Simulation summary

[rMS-RPBEl] MgCdSeS [P1]: volume = 25.8 Å^3/atom